1. Fe (Fm-3m): DFT-PBE (remark: doubtful) density of states N(E) averaged over approximately EF ± 0.2 eV 1.605 states/eV per atom, average band velocity magnitude at EF 3.765 10⁵ m/s
2. CdO2Pb (P21/m): DFT-PBEsol min. internuclear distance 2.169 Å
3. CdS2Zn (P3m1), (11-20) slab, 7.9 Å thin film: PBE+D3 conduction band minimum below the vacuum level 3.9 eV
4. AgLi2P (P63/mmc), cadmium incorporated on the lithium sublattice (CdLi), 25% Cd doping: DFT (r2SCAN) unit-cell edge length a 4.359 Å, lattice constant c 7.968 Å, avg. dopant–NN distance (11 neighbors) 2.919 Å
5. BrCl5La2 (Pm): DFT-PBEsol shear modulus (VRH average) 18.27 GPa, E_Hill 46.66 GPa, highest phonon frequency at q = 0 for the cell used in the calculation 241.3 cm-1, LaCl3–LaBr3 mixing energy (P63/m endmembers as reference) 3.113 meV per atom, polycrystalline Poisson's ratio ν (Hill average) 0.277, longitudinal acoustic velocity (polycrystalline average) 3.761 km s⁻¹
6. Al2AsSb (R3m), (11-20) slab, 6.3 Å thin film: DFT-PBEsol work function 5.1 eV
7. GaBSb2 (R3m), (11-20) surface, 4.0 Å film: DFT-PBEsol ionisation energy 5.0 eV
8. In2AlAs3 (P3m1), (11-20) surface, 4.2 Å film: DFT-PBE ionisation energy 5.3 eV